Computed values

DFT-r2SCAN predicts that MgAu2Ga (P63/mmc) has a current spin polarization P (majority minus minority) of 0.0 %, a min. plasma freq. over all directions of 4.25 eV, an intraband plasma frequency maximised over crystal directions of 7.30 eV, a ρλ product of 14.3 10⁻¹⁶ Ω m², a ρλ along the best axis of 11.5 10⁻¹⁶ Ω m² and a ρλ along the worst axis of 27.4 10⁻¹⁶ Ω m².

r²SCAN+rVV10 predicts that Sr2Ni5Si3 (R-3m, no. 166) has a current spin polarization P (majority minus minority) of 0.0 %, a root-mean-square band velocity at E_F of 5.88 10⁵ m/s, a ρλ product of 11.9 10⁻¹⁶ Ω m², a ρλ along the best axis of 8.0 10⁻¹⁶ Ω m² and an intraband plasma frequency maximised over crystal directions of 6.28 eV.

r²SCAN+rVV10 gives NaW3O9 (Pmmm) a current spin polarization P (majority minus minority) of 0.0 %, a root-mean-square band velocity at E_F of 4.44 10⁵ m/s, a min. plasma freq. over all directions of 2.46 eV, a ρλ product of 26.1 10⁻¹⁶ Ω m², a ρλ along the best axis of 20.4 10⁻¹⁶ Ω m² and a ρλ along the worst axis of 33.4 10⁻¹⁶ Ω m².

DFT-r2SCAN predicts that ZrNi4P2 (P42/mnm, no. 136) has a current spin polarization P (majority minus minority) of 0.0 %, a min. plasma freq. over all directions of 3.26 eV, an intraband plasma frequency maximised over crystal directions of 3.49 eV, a ρλ product of 12.0 10⁻¹⁶ Ω m², a ρλ along the best axis of 10.8 10⁻¹⁶ Ω m² and a ρλ along the worst axis of 12.7 10⁻¹⁶ Ω m².

DFT-r2SCAN gives FeIr (Pm-3m) a current spin polarization P (majority minus minority) of 0.0 %, a min. plasma freq. over all directions of 2.11 eV, an intraband plasma frequency maximised over crystal directions of 2.11 eV, a ρλ product of 39.8 10⁻¹⁶ Ω m², a ρλ along the best axis of 39.8 10⁻¹⁶ Ω m² and a ρλ along the worst axis of 39.8 10⁻¹⁶ Ω m².

r²SCAN+rVV10 gives Hf3Zr3CoTe2 (P-62m, no. 189) a current spin polarization P (majority minus minority) of 0.0 %, a root-mean-square band velocity at E_F of 3.86 10⁵ m/s, a min. plasma freq. over all directions of 1.57 eV, a ρλ product of 18.1 10⁻¹⁶ Ω m², a ρλ along the best axis of 7.2 10⁻¹⁶ Ω m² and a ρλ along the worst axis of 73.5 10⁻¹⁶ Ω m².

r²SCAN+rVV10 gives K3Pd2AuH7 (P2/m, no. 10) a current spin polarization P (majority minus minority) of 0.0 %, a root-mean-square band velocity at E_F of 9.17 10⁵ m/s, a min. plasma freq. over all directions of 0.37 eV, a ρλ product of 48.6 10⁻¹⁶ Ω m², a ρλ along the best axis of 16.9 10⁻¹⁶ Ω m² and an intraband plasma frequency maximised over crystal directions of 5.19 eV.

r²SCAN+rVV10 gives TaPdTe5 (Cmcm) a current spin polarization P (majority minus minority) of 0.0 %, a root-mean-square band velocity at E_F of 7.42 10⁵ m/s, a min. plasma freq. over all directions of 0.91 eV, a ρλ product of 33.6 10⁻¹⁶ Ω m², a ρλ along the best axis of 20.7 10⁻¹⁶ Ω m² and a ρλ along the worst axis of 308.1 10⁻¹⁶ Ω m².

DFT-r2SCAN gives FeIr3 (Pm-3m, no. 221) a current spin polarization P (majority minus minority) of 0.0 %, a min. plasma freq. over all directions of 5.01 eV, an intraband plasma frequency maximised over crystal directions of 5.01 eV, a ρλ product of 8.4 10⁻¹⁶ Ω m², a ρλ along the best axis of 8.4 10⁻¹⁶ Ω m² and a ρλ along the worst axis of 8.4 10⁻¹⁶ Ω m².

DFT-r2SCAN gives BaTiCuAs2 (I-4m2, no. 119) a current spin polarization P (majority minus minority) of 43 %, a min. plasma freq. over all directions of 1.53 eV, an intraband plasma frequency maximised over crystal directions of 2.43 eV, a ρλ product of 29.1 10⁻¹⁶ Ω m², a ρλ along the best axis of 23.3 10⁻¹⁶ Ω m² and a ρλ along the worst axis of 58.2 10⁻¹⁶ Ω m².

DFT-r2SCAN gives ReGa2Al (P42/mnm, no. 136) a current spin polarization P (majority minus minority) of 0.0 %, a min. plasma freq. over all directions of 1.73 eV, an intraband plasma frequency maximised over crystal directions of 1.87 eV, a ρλ product of 33.2 10⁻¹⁶ Ω m², a ρλ along the best axis of 33.0 10⁻¹⁶ Ω m² and a ρλ along the worst axis of 33.3 10⁻¹⁶ Ω m².

r²SCAN+rVV10 gives NaAu5Cd4 (P4/mmm, no. 123) a current spin polarization P (majority minus minority) of 0.0 % and a range of the plasma energy ħω_p over all directions (highest minus lowest) of 2.66 eV.